{"formula": "SiH3(NiPr2)/a-SiO2 with 4.1 surface OH groups per nm²", "case": "coverage 0.69 per nm², intact", "xc": "RPBE-D3//r²SCAN+rVV10", "remark": "the same calculation in r2SCAN+rVV10 missed its lab check; one small patch, and a learned potential made the glass; the surface is metastable, as it has a lower form; at best metastable, as a reacted form is lower in r2SCAN+rVV10", "electronic adsorption energy ΔE_ads, exothermic negative [eV]": -0.87}
{"formula": "Hf(OiPr)4 adsorbed on β-Si3N4(0001) with 6.0 F and 6.0 NH per nm²", "case": "coverage 0.67 per nm², intact", "xc": "r²SCAN+rVV10", "remark": "not checked against measurements; counts from the monomer, though the vapour can be largely dimers", "electronic adsorption energy ΔE_ads, exothermic negative [eV]": -1.21}
{"formula": "MeCpH adsorbed on hydroxylated α-Al2O3(0001), with 15.3 bridging OH per nm²", "case": "coverage 0.73 per nm², intact", "xc": "ωB97M-V//r²SCAN+rVV10", "remark": "not checked against measurements", "electronic adsorption energy ΔE_ads, exothermic negative [eV]": -0.70}
{"formula": "SiMe3(OMe) adsorbed on Si(100)-(2×1), with one H on each dimer atom", "case": "coverage 0.85 per nm², intact", "xc": "RPA@PBEsol//r²SCAN+rVV10", "remark": "not checked against measurements", "electronic adsorption energy ΔE_ads, exothermic negative [eV]": -0.25}
{"formula": "CH3-precovered Mo(110) (5.3 CH3 per nm²) with adsorbed CH4", "case": "1.12 nm² cell", "xc": "optB88-vdW//rev-vdW-DF2", "remark": "the same calculation in rev-vdW-DF2 missed its lab check on clean surfaces", "adsorbate binding energy (negative = attractive) [eV]": -0.18, "coverage-induced change in adsorption energy from the clean surface (positive if weaker) [eV]": -0.02}
{"formula": "CO precursor or reactant on a fluorinated monoclinic HfO2(-111) surface with 18.3 fluorine atoms per nm²", "case": "coverage 0.76 per nm², intact", "xc": "HSE06-D3//r²SCAN+rVV10", "remark": "not checked against measurements; the surface is metastable, as it has a lower form", "electronic adsorption energy ΔE_ads, exothermic negative [eV]": -0.37}
{"formula": "Ru(0001) with adsorbed CH2CHOH", "xc": "optB88-vdW//rev-vdW-DF2", "remark": "the same calculation in rev-vdW-DF2 missed its lab check", "adsorbate binding energy (negative = attractive) [eV]": -1.41, "formation energy taking CH4(g), H2O(g) and H2(g) as reference states [eV]": 1.50}
{"formula": "hexafluorobutadiene adsorbed on bare Ti(0001)", "case": "coverage 0.84 per nm², intact", "xc": "vdW-DF2", "remark": "the same calculation in r2SCAN+rVV10 missed its lab check; at best metastable, as a reacted form is lower in r2SCAN+rVV10", "electronic adsorption energy ΔE_ads, exothermic negative [eV]": -0.46}